{"compound": "Mo:Hf0.5Zr0.5O2, monoclinic P21/c, with Mo on 12.5% and compensating vacancies on 6.25% of the cation sites", "system": "fully relaxed, single Zr14Hf12Mo4O64 SQS", "method": "HSE06 on r2SCAN+rVV10 geometries", "remark": "not checked against measurements", "computed energy gap (counting any defect levels) [eV]": 3.01}
{"compound": "OH-terminated amorphous HfO2 (6.7 OH nm⁻²)", "system": "reaction [C4H10N]* + HfCl4 → Cl* + [C4H10N]HfCl3 at a full inhibitor layer of butylamine (bound by BuNH2 + OH* → C4H10N* + H2O; 4.2 per nm²), supercell area 1.19 nm², p_gas = 10 Pa", "method": "transition-state theory on r2SCAN+rVV10", "remark": "not checked against measurements; one patch of a glass that a learned potential made; with estimated vibrations", "log10 of the site-normalised net rate (s⁻¹) at 150 °C, parallel reactions not considered": -3.6, "log10 of the site-normalised net rate (s⁻¹) at 250 °C, parallel reactions not considered": -3.2, "log10 of the site-normalised net rate (s⁻¹) at 350 °C, parallel reactions not considered": -3.0}
{"compound": "Zr2Cd", "space_group": "I4/mmm", "system": "r2SCAN lattice parameters and atomic positions", "method": "LAK", "(ρ₀λ)_a, constant mean free path [×10⁻¹⁶ Ω m²]": 12.1, "ρ₀λ product along c (constant mean free path approximation) [×10⁻¹⁶ Ω m²]": 18.9, "resistivity-mean free path product ρλ in the constant-λ approximation (from the orientationally averaged conductivity) [×10⁻¹⁶ Ω m²]": 13.7}
{"compound": "interstitial Ag in amorphous Ru50Ta50", "system": "starting positions at the largest voids, after relaxation, mean over sites", "method": "RPBE on r2SCAN geometries", "remark": "the same calculation in r2SCAN missed its lab check; a learned potential made the glass; some hops end in hardly any well; single hops understate the barrier to diffusion", "single-hop diffusion barrier, easiest hop [eV]": 1.26}
{"compound": "gaseous IrO3", "system": "name: iridium trioxide", "method": "ωB97M-V//ωB97X-D3(BJ)", "remark": "not checked against measurements; the double hybrid and the other functionals disagree; spin-contaminated", "anion vertical electron detachment energy (VEDE) [eV]": 3.59}
{"compound": "gaseous 4-methylamino-3-penten-2-one (Hacnac)", "system": "C atom (bonded to 3 H and C; C-C 1.51 Å), isolated gas-phase molecule", "method": "r2SCAN+rVV10", "C–H bond length [Å]": 1.09}
{"compound": "electron-impact ion-pair formation from gas-phase ZrH3(SH) giving ZrH2(SH)⁺ and H⁻", "method": "CCSD(T)//ωB97X-D3(BJ)", "remark": "not checked against measurements", "reaction threshold energy from thermochemistry at 0 K [eV]": 9.51}
{"compound": "a-In–Ga–Zn–O with cation ratio In:Ga:Zn = 4:1:1", "system": "In atom (bonded to 5 O; to 4 O without the defect; 2.75 Å from the defect) at interstitial H (charge +1; as a hydroxyl; nearest metals In at 2.7 Å, In at 2.8 Å, In at 2.9 Å, In at 3.0 Å and In at 3.1 Å)", "method": "r2SCAN meta-GGA", "remark": "not checked against measurements; a learned potential made the glass; includes a lasting rearrangement of the glass; without the cell's charged background, about 0.2 eV higher per unit of positive charge; with the core hole its sign may differ", "initial-state contribution to the In 1s binding energy shift from the average over In atoms in the defect-free film [eV]": 0.12, "initial-state chemical shift of the In 1s XPS binding energy from the same atom's defect-free value [eV]": 0.16}
{"compound": "OH-terminated amorphous Al2O3 (7.2 OH nm⁻²)", "system": "reaction HfCp2Cl2 → Hf(C5H5)2Cl* + Cl* (HfCp2Cl2 = dichlorobis(cyclopentadienyl)hafnium), lateral cell area: 1.11 nm²", "method": "rev-vdW-DF2//r2SCAN+rVV10", "remark": "r2SCAN+rVV10 missed its lab check on barriers; one patch of a glass that a learned potential made; the slab has a lower form", "ΔE‡ (from the adsorbed state) [eV]": 0.17, "energy of the transition state with respect to the separated reactants [eV]": -1.03}
{"compound": "amorphous Ga2O3", "system": "O atom (bonded to 3 Ga; 2.79 Å from the defect) at interstitial H (charge -1; as a hydroxyl; nearest metals Ga at 2.4 Å, Ga at 2.6 Å, Ga at 2.7 Å, Ga at 2.8 Å and Ga at 2.9 Å)", "method": "r2SCAN meta-GGA", "remark": "not checked against measurements; a learned potential made the glass; metals trap two of the electrons, and in HSE06 such forms are almost never as stable as charge +1; includes a lasting rearrangement of the glass; without the cell's charged background, about 0.2 eV higher per unit of positive charge; with the core hole its sign may differ", "initial-state contribution to the O 1s binding energy shift from the average over O atoms in the defect-free film [eV]": -0.39, "initial-state chemical shift of the O 1s XPS binding energy from the same atom's defect-free value [eV]": 0.05}
{"compound": "gas-phase ion-pair formation e⁻ + GaCl2(OMe) → GaCl2⁻ + OCH3⁺ (rearranged) + e⁻", "method": "B2GP-PLYP-D3(BJ)//ωB97X-D3(BJ)", "remark": "not checked against measurements", "reaction threshold energy from thermochemistry at 0 K [eV]": 7.85}
{"compound": "bare amorphous InGaZnO4", "system": "surface Zn atom (bonded to 3 O, and to O of the adsorbate; 1.6 Å below the adsorbate-free surface's top heavy atom) beside adsorbed atomic O, coverage 0.86 per nm²", "method": "r2SCAN ΔSCF on r2SCAN+rVV10 geometries", "remark": "its lab check passed, but had no case like this; one small patch, and a learned potential made the glass; its calibration, in a metal, may not carry over; a bond of the surface opens", "BE(Zn 2p3/2) relative to E_vac of the surface prior to adsorption (single-line experimental calibration) [eV]": 1027.91}
{"compound": "defective monoclinic Hf0.5Zr0.5O2 (P21/c) containing non-charge-compensated O vacancies, 1.56% of O sites", "system": "Hf16Zr16O63 SQS supercell, one configuration, matched to the polar phase's (001) plane at 0% biaxial strain, own lowest-energy orientation", "method": "r2SCAN+rVV10", "mean Hf charge state from Bader partitioning, positive for electron loss [e]": 2.72, "mean Zr charge state from Bader partitioning, positive for electron loss [e]": 2.60, "mean O charge state from Bader partitioning, positive for electron loss [e]": -1.35}
{"compound": "monoanion [Cu(SO4)(H2O)3]⁻ in water solution", "system": "roughly tetrahedral, singlet, ligand bound by 1 sulfuryl O; ligand, in any protonation state: sulfate", "method": "B3LYP-D4/C-PCM with no outer waters", "bond length from Cu to the ligand's sulfuryl O [Å]": 1.998, "r_min(Cu–O_water) [Å]": 2.026, "maximum Cu–O distance to coordinated water [Å]": 2.385}
{"compound": "the reactant complex of the gas-phase reaction HfCpCl3 + cyclo[NHSiH2NHSiH2] → Hf(NHSiH2NHSiH2(cyclo[CHCHCHCHCH]))Cl3", "system": "singlet; second reactant: a molecular model of a silazane ring of two Si; surface modeled: silicon nitride", "method": "r2SCAN-D4//ωB97X-D3(BJ)", "remark": "not checked against measurements; a structure keeps a stray imaginary mode", "enthalpy minus the summed enthalpies of the isolated reactants, all at 298 K [kJ mol⁻¹]": -51.1}
{"compound": "stepped 4H-SiC(0001) surface with bilayer steps, H-terminated except at the reaction site", "system": "reaction SiH4(g) → SiH3* + H* (dissociative adsorption) at two neighbouring atoms of a step's edge (bare C and bare C), 2.62 nm² slab cell", "method": "r2SCAN+rVV10", "remark": "not checked against measurements", "precursor-state adsorption energy before reaction (negative = bound) [eV]": -0.21, "ΔE_rxn from the separated reactants to the product [eV]": -3.78}